* C (space group Fd-3m), complex formed by substitutional Mg and substitutional Si, charge +1, spin 1/2, about Cs symmetry, nucleus: C with 4 C at 1.52 to 1.55 Å, 2.34 Å from the atom with the most spin, mean of 2 alike: HSE (remark: probably depends on the cell's size) principal ¹³C hyperfine value (smallest in size) 7.85 MHz, principal ¹³C hyperfine value (middle in size) 7.99 MHz, principal ¹³C hyperfine value (largest in size) 22.8 MHz, core-polarization part of the isotropic ¹³C hyperfine coupling -5.12 MHz
* hydroxylated monoclinic HfO2(-111), with 2.3 terminal OH and 2.3 bridging OH per nm², Cl atom (bonded to Si; accepting an H bond from O) of intact adsorbed SiMeCl3, coverage 0.76 per nm²: HSE06 ΔSCF on r²SCAN+rVV10 geometries (remark: not checked against measurements; at best metastable, as a reacted form is lower) core-level Cl 2p3/2 binding-energy shift (relative to Cl bonded to Si in gaseous SiMeCl3) -2.22 eV
* β-Si3N4(0001) with 6.0 OH/nm² and 6.0 NH/nm², band of the rock of CH3 bonded to N (mixed with the antisymmetric deformation of CH3 bonded to N; the highest in wavenumber of 3 such; 3 modes per cell) at the reacting site after the step O-H* + Hf(NMe2)4 → O-Hf(NMe2)3* + HNMe2, slab model with a cell area of 1.5 nm²: GGA-PBEsol (remark: not checked against measurements; the product may have lower forms) infrared intensity (per cell, field normal to the surface) 16 km/mol
* gaseous TaCl4(OMe), name: tetrachloro(methoxo)tantalum: G0W0@ωB97X-D3(BJ)//ωB97X-D3(BJ) (remark: not checked against measurements) binding energy of occupied level 7 (counted from the highest, with levels of like energy grouped) 13.6 eV, binding energy of occupied level 8 (counted from the highest, with levels of like energy grouped) 13.8 eV, binding energy of occupied level 9 (counted from the highest, with levels of like energy grouped) 14.4 eV, binding energy of occupied level 10 (counted from the highest, with levels of like energy grouped) 16.6 eV, binding energy of occupied level 11 (counted from the highest, with levels of like energy grouped) 17.2 eV, binding energy of occupied level 12 (counted from the highest, with levels of like energy grouped) 23.1 eV
* a Si vacancy near the interface of nitrided SiO2 on the polar faces of 4H-SiC, 6.4 Å into the 4H-SiC from interface 2, the C face, (000-1), of 4H-SiC against nitrided SiO2, at a site bonded to 4 C: HSE (remark: one site in one model; one charge is only metastable; this method missed its lab check) transition level above valence band of 4H-SiC (-3/-4) 3.16 eV, transition level below conduction band of 4H-SiC (-3/-4) -0.03 eV, transition level above valence band of amorphous SiO2 (-3/-4) 5.51 eV, transition level below conduction band of amorphous SiO2 (-3/-4) 1.97 eV
* Co(CH2CHCH2)(CO)3(ad) → Co(CH2CHCH)(CO)3(ad) + H(ad) on Co/Si-terminated CoSi(100) precovered with 20.5 × 10¹⁴ Co atoms/cm², periodic surface cell of 1.56 square nanometres: rev-vdW-DF2 (remark: this method missed its lab check on clean surfaces' barriers; DFT didn't follow the whole path) energy of the transition state relative to the gas-phase reactant -3.21 eV
* (001)-oriented anatase TiO2 after surface hydroxylation (4.7 × 10¹⁴ terminal OH groups/cm²), C atom (bonded to 2 H, C and Si) of intact adsorbed Si(nPr)Cl3, adsorbate coverage of 0.78 per nm²: PBEsol ΔSCF on r²SCAN+rVV10 geometries (remark: not checked against measurements; the real surface's full reconstruction is left out) core-level C 1s binding-energy shift (relative to C bonded to 2 H, C and Si in gaseous Si(nPr)Cl3) -1.19 eV
* the gas-phase dissociative ionization e⁻ + TaCl4(hfac) → TaCl3(hfac)⁺ + Cl + 2 e⁻, hfac: hexafluoroacetylacetonato: B2GP-PLYP-D3(BJ)//ωB97X-D3(BJ) (remark: not checked against measurements) thermochemical threshold energy at 0 K 10.74 eV
* alpha-Al2O3 (space group R-3c), complex formed by a F substitutional on O and an Y substitutional on Al, charge +1, atom: F with 3 Al at 1.93 to 2.20 Å and 1 Y at 2.39 Å, part of the defect: r²SCAN ΔSCF (remark: such values missed their lab check, which had only other elements) core-level F 1s binding-energy shift (relative to F on O's site at charge +1) -0.24 eV, initial-state part of the F 1s shift (relative to F on O's site at charge +1) -0.22 eV, final-state (screening) part of the F 1s shift (relative to F on O's site at charge +1) -0.02 eV
* ordered Hf0.5Zr0.5O2 (space group Pc), complex formed by a La substitutional on Hf and a Mg substitutional on Hf, ordered alloy, ground-state structure in each charge state: DD-r²SCAN (remark: not checked against measurements) relaxation volume (charge -1, Fermi level at the valence band top) 12.4 Å³, relaxation volume (charge -1, Fermi level at the conduction band bottom) 10.2 Å³, slope of the formation energy with tensile biaxial strain in the (001) plane (charge -1, Fermi level at the valence band top) -151 meV/%, slope of the formation energy with tensile strain under uniaxial stress along [100] (charge -1, Fermi level at the valence band top) 46 meV/%
* a-In-Zn-O (cation ratio In:Zn = 1:1), O atom (bonded to 2 In and 2 Zn; 3.08 Å from the defect) at an O vacancy (charge 0; the missing O was bonded to 1 In and 3 Zn; nearest metals In at 1.9 Å, Zn at 2.0 Å, Zn at 2.3 Å, Zn at 2.4 Å and In at 2.9 Å): r²SCAN (remark: such values missed their lab check; a learned potential made the glass; it may ionize in a larger cell) quadrupole coupling C_Q of ¹⁷O 3.00 MHz, field-gradient asymmetry η 0.79
* amorphous In-Ga-Zn oxide (In:Ga:Zn = 2:3:1), O atom (bonded to 3 In and 1 Ga; 3.71 Å from the defect) at interstitial H (charge +1; as a hydroxyl; nearest metals Ga at 2.3 Å, Zn at 2.5 Å, In at 2.6 Å, Ga at 3.0 Å and In at 3.2 Å): HSE06 on r²SCAN geometries (remark: such values missed their lab check; a learned potential made the glass; the sign means little, as η is near 1) quadrupole coupling C_Q of ¹⁷O -1.96 MHz
* Ge(001)-2×1 surface without adsorbates, band of the antisymmetric As-H stretch of AsH2 bonded to Ge (one mode per cell) at the reacting site after the step AsH3(g) → AsH2* + H* (at the two atoms of one dimer (bare Ge and bare Ge)), slab model with a cell area of 2.6 nm²: r²SCAN+rVV10 (remark: the product may have lower forms) mean length of the stretching bonds 1.525 Å, Cartesian force constant between the bond's two atoms (along the bond) 16.5 eV/Å²
* reaction cyclo[CCCHCHCH]* → CCHCHCHC* on Mo(110) precovered with 10.7 O per nm², periodic surface cell of 1.12 square nanometres: r²SCAN+rVV10//rev-vdW-DF2 (remark: the same calculation in rev-vdW-DF2 missed its lab check on clean surfaces' barriers; the layer has a lower arrangement that the search missed) activation barrier from the adsorbed reactant 0.77 eV, energy of the transition state less that on the clean surface, both relative to the gas 1.09 eV
* reaction Ru(CH2CHCH2)2(cod)* → Ru(CH2CHCH2)(CH2CCH2)(cod)* + H* on Ru(0001) precovered with 1.9 CH2CHCH2 per nm², 1.59 nm² cell, cod: 1,5-cyclooctadiene: harmonic transition-state theory on r²SCAN+rVV10//rev-vdW-DF2 (remark: the same calculation in rev-vdW-DF2 missed its lab check on clean surfaces' barriers; may be too fast, as any rise to the separated fragments isn't counted) log10 of the forward rate constant in s⁻¹ (200 °C) 7.3, log10 of the forward rate constant in s⁻¹ (300 °C) 8.4, log10 of the forward rate constant in s⁻¹ (400 °C) 9.2
* gas-phase conversion of Al(CH3)Cl2 to AlCl3 via protonolysis by HCl with release of CH4: ωB97X-D3(BJ) reaction entropy at 298 K and 1 bar -23.9 J/(mol K), zero-point contribution to the reaction enthalpy 10.2 kJ/mol
* quartz-type GeO2, Mg at an interstitial site, most stable configuration on the diffusion path: GGA-PBEsol (remark: a rival form or path lies close; not checked against measurements) lowest principal value of the elastic dipole (positive if it expands the crystal) (charge +2, Fermi level at the valence band top) -1.4 eV, middle principal value of the elastic dipole (positive if it expands the crystal) (charge +2, Fermi level at the valence band top) 2.6 eV, highest principal value of the elastic dipole (positive if it expands the crystal) (charge +2, Fermi level at the valence band top) 3.3 eV
* C atom in an interstitial site at the Σ11 (113) symmetric tilt grain boundary with tilt axis [1-10] in fluorite CoSi2, areal solute density 1/0.94 nm⁻²: r²SCAN (remark: not checked against measurements; it's nearly two separate defects in one place) segregation energy from its most stable form, which pushes one Co off its site into an interstice, in bulk CoSi2 (negative if bound) (most stable site) -0.83 eV
* [CeF4(H2O)3]⁻ in aqueous solution, capped trigonal prismatic, doublet: B3LYP-D4/C-PCM with 12 explicit outer waters mean bond length from Ce to F 2.328 Å, mean bond length from Ce to water 2.658 Å, number of hydrogen bonds donated to the outer waters 5, number of hydrogen bonds accepted from the outer waters 8
* α-quartz SiO2, complex formed by a F substitutional on O and a S substitutional on O, q = 0, S = 1/2, approximately C1 symmetry: HSE (remark: this charge is never the stable one) net spin on all the F atoms 0.00 electrons, net spin on all the O atoms 0.26 electrons, net spin on all the S atoms 0.13 electrons, net spin on all the Si atoms 0.60 electrons
* V_O + F near the GeO2/Ge(001) interface, 0.4 Å into the a-GeO2 from interface 1: r²SCAN (remark: one site in one model; not checked against measurements) binding energy (positive if bound) relative to a free F atom (charge +1 before and after) 5.17 eV, binding energy (positive if bound) relative to a free F atom (charge 0 before and after) 4.31 eV, binding energy (positive if bound) relative to a free F atom (charge -1 before and after) 4.66 eV, binding energy (positive if bound) relative to a free F atom (Fermi level at the VBM of Ge) 4.55 eV, binding energy (positive if bound) relative to a free F atom (Fermi level at mid-gap of Ge) 4.41 eV, binding energy (positive if bound) relative to a free F atom (Fermi level at the CBM of Ge) 4.31 eV
* oxygen vacancy in amorphous mixed In–Sc oxide, metal ratio In:Sc = 5:1, EF at the CBM, referenced to ½O2: HSE06 (relaxed in HSE06) (remark: a learned potential made the glass; not checked against measurements) standard deviation over sites of the formation energy (charge +2) 0.72 eV
* Si0.5Ge0.5(100) in which the dimer Si carries OH and the dimer Ge carries H, alternating sides along the row, band of the symmetric Mo-O stretch of O bonded to Mo (one mode per cell) at the reacting site after the step O-H* + MoO2Cl2 → O-MoO2Cl* + HCl, slab model with a cell area of 1.2 nm²: rev-vdW-DF2 (remark: not checked against measurements; one random arrangement of the alloy; the product may have lower forms) infrared intensity (per cell, field normal to the surface) 8.7 km/mol
* a bilayer of PtSSe (Se-Pt-S from the bottom) on ZrS2 sliding from AbC AbC to AbC BcA stacking, sites lettered from the bottom, anions in capitals, strained to a common lattice: optB86b-vdW (remark: not checked against measurements) lattice constant 3.639 Å, change in the electrostatic potential step (vacuum above minus below) 25.3 mV, switchable 2D polarization (half the magnitude of the change in the vertical dipole per area) 0.112 pC/m